tetragonal intermetallic MgPt2Ag [P4/mmm, No. 123] was studied in r2SCAN, where its mean interband ε2 from 800 to 2500 nm equals 26. Within r²SCAN+rVV10, orthorhombic zinc aluminum sulfide (ZnAl4S7) [Pmn2_1, No. 31] is found to have a bulk over shear modulus of 1.52, a longitudinal sound speed of 4.88 km/s, a transverse sound speed of 2.89 km/s, a mean sound speed of 3.20 km/s, a Debye temperature of 330 K and a minimum lattice thermal conductivity of 0.71 W/(m K). tetragonal intermetallic Mn3Pd12Al [P4/mmm, No. 123] was studied in r2SCAN, where its mean Bader charge (Mn) equals 0.97 e, its mean Bader charge (Pd) equals -0.39 e and its mean Bader charge (Al) equals 1.76 e. triclinic C10H8Cl3N3OS [P-1, No. 2] was studied in r²SCAN+rVV10, where its distance to the next valence band equals 0.06 eV. orthorhombic copper gold antimonide (CuAuSb2) [Amm2, No. 38] was studied in r2SCAN, where its volume equals 23.2 Å³/atom. Within r2SCAN, hexagonal zirconium germanide (Zr5Ge3) [P6_3/mcm, No. 193] is found to have a mean interband ε2 from 800 to 2500 nm of 27. VOF3 [P21/c] was studied in HSE06, where its computed band gap equals 5.40 eV. Within HSE06, rhombohedral Fe3B7O13F [R3c, No. 161] is found to have a computed least direct gap of 4.12 eV.